According to DFT (LDA), Cu2S [P43212] (-0.5% uniaxial strain along [110]) has an electron effective mass m* of 0.25 mₑ.